We ran DFT (PBEsol) on the CoPdNi2 (11-20) surface in #187 (6.4 Å thick film) and found that its density of states within about 0.2 eV of the Fermi level is 1.308 states/eV per atom, its spin polarisation near the Fermi level is -71.38 % and its largest spin moment on one atom is 2.009 μB.
We ran r2SCAN+D3(BJ) on TaW3S7Te in #156 and found that its density of states within about 0.4 eV of the Fermi level is 0.201 states/eV per atom.
We ran SG4 on Ba2ZrTaO6 in Fm-3m and found that its density of states within about 0.4 eV of the Fermi level is 0.188 states/eV per atom, its shear modulus (Hill average) is 92.06 GPa, its Young's modulus (Hill average) is 235.3 GPa, its elastic constant C11 is 350.9 GPa, its elastic constant C12 is 89.37 GPa and its elastic constant C44 is 72.56 GPa.
We ran HSE06 hybrid DFT on As substituting for N in NH4At in P-43m (1 in 8) and found that its substitution energy is 2.99 eV.
We ran r2SCAN+D3(BJ) on Hf incorporated on the Ti sublattice in Ti3Rh2In3 in #189 (1 out of 9) and found that its substitution energy is -0.08 eV.
We ran HSE06 hybrid DFT on the CoPd2 (100) surface in #12 (19.4 Å thick film) and found that its computed band gap is 0.00 eV.
When PtNi3 in #139 is calculated with DFT (PBEsol), the magnetic moment is 0.61 μB per atom. In the lab, Ni0.75Pt0.25 (alloy) shows a saturation moment per atom of 0.44 μB.
When Au incorporated on the Pt sublattice in PtAl5 in #140 (1 out of 4) is calculated with MS1 (remark: doubtful), the density of states within about 0.4 eV of the Fermi level is 0.218 states/eV per atom.